Computed values

At the rev-vdW-DF2 level, ordered Ga<sub>0.5</sub>Al<sub>0.5</sub>BN<sub>2</sub> in P3m1 shows a formation energy from the elements of -0.30 eV per atom. At the PBE level, ZrGeSi<sub>2</sub>O<sub>8</sub> in Pm shows a formation energy from the elements of -2.44 eV per atom. At the SevenNet-l3i5 (machine-learned potential) level, Co<sub>2</sub>AgAl<sub>2</sub> in I4/mmm (remark: doubtful: it relaxed to a cell whose proportions differ from the given one's by over 8%) shows a formation energy from the elements of -0.32 eV per atom. According to r2SCAN+D3(BJ), Sc5SbSe2Te7 in P3m1 has a formation energy from the elements of -1.29 eV per atom.